Simulation summary

| crystal | space group | system | functional | result |
|---|---|---|---|---|
| Cd2HgZnSe4 | Cm | - | Stillinger-Weber (force field) | VRH shear modulus G 27.43 GPa; modulus of elasticity (Hill average) 70.82 GPa; ν (Hill average) 0.291; polycrystalline longitudinal sound velocity 3.837 km s⁻¹; polycrystalline transverse sound velocity 2.083 km s⁻¹; θ_D from the mean sound velocity 232.1 K |
| Mg2Y3Sc | P4/mmm | - | PBEsol | C33 45.08 GPa; C44 39.31 GPa; ν (Hill average) 0.296; polycrystalline longitudinal sound velocity 4.369 km s⁻¹; polycrystalline transverse sound velocity 2.352 km s⁻¹; θ_D from the mean sound velocity 260.9 K |
| RuIn3 | P4_2/mnm | +2.4% shear strain between [001] and [110] | PET-MAD-S 1.6 (machine-learned potential) | lowest zone-center optical phonon frequency (negative if imaginary) 57.94 cm-1 |
| TiCu3Al4 | P4/mmm | - | PBEsol | lowest zone-center optical phonon frequency (negative if imaginary) 85.92 cm-1 |